Computed values

r2SCAN predicts that ZrTi2B4C (R-3m, No. 166) has a r2SCAN square-wire resistivity ρ (w = 8 nm, T = 300 K) of 32.6 μΩ-cm.

r2SCAN, of the electrons alone, at long wavelengths predicts that Ca2V2O7 (Ima2, No. 46) has a Δn of 0.182 and a real part of the refractive index of 2.304.

r2SCAN predicts that HfTaN2 (P4/mmm, No. 123) has a bulk modulus K of 315 GPa.

r2SCAN predicts that the (2 1 0) surface plane of Tl2Pd2O5 (P42/mmc, No. 131) has a specific surface energy of 0.9 J m-2.

G₀W₀@r2SCAN gives KIn2As2 (R-3m, No. 166) (start: r²SCAN) a G0W0 electron lifetime at 2 eV of 9.4 fs, a G0W0 electron inelastic mean free path at 2 eV of 5.0 nm, a hot-hole lifetime at 2 eV (G0W0) of 1.9 fs, a hole IMFP at 2 eV (G0W0) of 0.8 nm and a G0W0 electron inelastic mean free path at 5 eV of 1.1 nm.

r2SCAN+rVV10, from the Fermi surface predicts that Tb5S7 (C2/m, No. 12) has an average plasma frequency of 2.21 eV.

r2SCAN predicts that LiCuIn2Te4 (I-4) has a net spin moment of 0.0 Bohr magnetons per atom.

HSE06 predicts that delafossite CuInO2 has a net spin moment of 0.0 Bohr magnetons per atom.

r2SCAN gives the (0001) surface of In3GaTeSe3 (R3m) a specific surface energy of 0.0 J m-2.

HSE06 gives Cs2O (Pn-3m, No. 224) a theoretical bandgap energy of 0.6 eV. In the lab, Cs2O (R-3m) shows a band gap of 2.0 eV.

PBEsol gives In6Sn5 (I4/mmm, No. 139) a mass density of 7.47 g/cm^3, an energy relative to competing phases of 7 meV/atom and a D(EF) of 0.50 per eV per atom.

r2SCAN predicts that Li2RuSi3 (P63/mmc, No. 194) has a cell volume per atom of 14 Å³ per atom.

Boltzmann equation in r2SCAN+U gives TbBiV2W2O12 (P21) a relative contribution of phonon coherences to the lattice thermal conductivity at 300 K (BTE, r2SCAN+U) of 20.14 % and a mean phonon Γ/ω (r2SCAN+U, 300 K) of 2.3 %.

anisotropic Eliashberg theory in r2SCAN gives PdAs2Se2 (R-3m, No. 166) (spin-orbit: if heavy) an anisotropic Migdal–Eliashberg critical temperature Tc (r²SCAN, SOC-corrected where applicable) of 1.2 K.

r2SCAN+rVV10 gives Ag2Pb2Te2S (R-3m) a net spin moment of 0.0 Bohr magnetons per atom.

r2SCAN predicts that GdAu3O6 (P63mc) has a modulus of rigidity of 26 GPa and a Young's modulus of 70 GPa.